Simulation summary

CoCuAl (F-43m), +1.5% biaxial strain in the (111) plane, other dimensions held | MACE-MPA-0 (machine-learned potential) | strain energy per atom 3.940 meV atom⁻¹ | mean in-plane stress σ∥ (positive = tensile) 2.872 GPa
La2ScAlO6 (R-3, #148), +0.8% biaxial strain in the (0001) plane | SevenNet-0 (machine-learned potential) | strain energy per atom 1.640 meV atom⁻¹ | mean in-plane stress σ∥ (positive = tensile) 2.653 GPa
Zn3PBi (Pmm2, #25), +2.4% biaxial strain in the (001) plane | MACE-MPA-0 (machine-learned potential) | strain energy per atom 2.917 meV atom⁻¹ | mean in-plane stress σ∥ (positive = tensile) 0.812 GPa
InGa2Sb2As (P3m1, #156), -0.5% biaxial strain in the (11-20) plane | MACE-MPA-0 (machine-learned potential) | strain energy per atom 0.427 meV atom⁻¹ | mean in-plane stress σ∥ (positive = tensile) -0.459 GPa
Hg3Zn3S5Se (P3m1, #156), -2% biaxial strain in the (0001) plane | Stillinger-Weber (force field) | strain energy per atom 7.042 meV atom⁻¹ | mean in-plane stress σ∥ (positive = tensile) -2.403 GPa
GaAlPSb (Pmm2, #25), +2% biaxial strain in the (010) plane, other dimensions held | PET-OMat-S+D3(BJ) (machine-learned potential) | strain energy per atom 8.927 meV atom⁻¹ | mean in-plane stress σ∥ (positive = tensile) 2.825 GPa
GeSi2O6 (C2), +1% biaxial strain in the (001) plane | PET-MAD-S 1.6 (machine-learned potential) | strain energy per atom 0.662 meV atom⁻¹ | mean in-plane stress σ∥ (positive = tensile) 0.816 GPa
Pb2SSe (P4/nmm, #129), +0.75% shear strain between [100] and [001] | rVV10 | strain energy per atom 0.090 meV atom⁻¹ | tangential stress 0.133 GPa
CdAgCu (Imma, #74), +2% biaxial strain in the (010) plane | MACE-MPA-0 (machine-learned potential) | strain energy per atom 4.311 meV atom⁻¹ | mean in-plane stress σ∥ (positive = tensile) 1.969 GPa
W3GeSi5 (Cm, #8), +1.5% uniaxial strain along [010] | PET-OMAD-S (machine-learned potential) | strain energy per atom 3.774 meV atom⁻¹ | uniaxial normal stress (compression negative) 5.852 GPa
Sn2GeSi (R3m, #160), +3.6% biaxial strain in the (0001) plane | PBEsol | strain energy per atom 26.24 meV atom⁻¹ | mean in-plane stress σ∥ (positive = tensile) 3.722 GPa
Ba2HgZnO4 (P4/mmm, #123), +2% biaxial strain in the (001) plane | MACE-MPA-0 (machine-learned potential) | strain energy per atom 6.066 meV atom⁻¹ | mean in-plane stress σ∥ (positive = tensile) 2.414 GPa